| formula | case | method | remark | result |
|---|---|---|---|---|
| amorphous SiO<sub>2</sub> slab terminated with OH at an areal density of 4.1 nm⁻² | etch step (*O)Si(OH)3 + HF(g) → *OH + SiF(OH)3(g) (HF breaking the last Si-O back bond; once the site has reacted with 2 H2O), reaction site: Si, initial bonds to O: 1.61, 1.61, 1.63 and 1.65 Å, bond broken: 1.63 Å, cell area: 1.45 nm² | rev-vdW-DF2//r2SCAN+rVV10 | r2SCAN+rVV10 missed its lab check on barriers; one patch of a glass that a learned potential made; one site of one small amorphous model; the surface is metastable, as it has a lower form | ΔE‡ relative to the adsorbed reactants 1.53 eV; relative TS energy (separated reactants = 0) 0.85 eV; transition-state energy relative to the adsorbed products 1.60 eV |
| Si(001)-(2×1), bare except at the reaction site | reaction Si2H5* → SiH(SiH3)* + H* (decomposition of an adsorbed fragment; the group's H moves to a surface Si atom that is two bonds from its site, and its Si atom bonds to a surface Si atom that is two bonds from its site) at the two atoms of one dimer (Si-Si2H5 and Si-H), slab model with a 2.36 nm² lateral cell | r2SCAN+rVV10 | this method missed its lab check on barriers; a bare dimer is flat rather than buckled in some state; a lower path may exist; other bonds change too | ΔE‡ 1.01 eV; activation energy for the back reaction 1.68 eV |